First-principles data

[DFT-r2SCAN] VZrAs in I4/mmm, No. 139 (remark: The state that began with all its spins parallel has lost its moments, and lies 34 meV per spin above this order in r2SCAN, which is far less than parallel spins do in the model. So its spins don't follow the model, and none of these values can be relied on): Curie–Weiss temperature = -522 K
[DFT-r2SCAN] Mg2PtGa2 in C2/m: Pt-site V_zz = -11.1 ×10²¹ V/m², electric field gradient asymmetry η at the platinum nucleus = 0.69